amorphous SiO2 with 4.1 OH per 100 Å² of surface, reaction O-[C5H13O2Si]* + Ru(EtCp)2 → O-Ru(EtCp)* + [C5H13O2Si]EtCp (Ru(EtCp)2 = bis(ethylcyclopentadienyl)ruthenium) at a full inhibitor layer of trimethoxy(propyl)silane (bound by Si(nPr)(OMe)3 + H* → SiC5H13O2* + CH4O; 2.8 per nm²), less one molecule per cell,, 1.45 nm² cell, gas at 10 Pa by transition-state theory on optB88-vdW//r2SCAN+rVV10 (remark: not checked against measurements; from a constrained structure, not a true saddle; one patch of a glass that a learned potential made; the final products' energy is unknown; the slab has a lower form; with estimated vibrations) => log10 of the net turnover frequency in s⁻¹ at 150 °C, neglecting competing reactions -52.2, log10 of the net turnover frequency in s⁻¹ at 250 °C, neglecting competing reactions -42.8, log10 of the net turnover frequency in s⁻¹ at 350 °C, neglecting competing reactions -36.5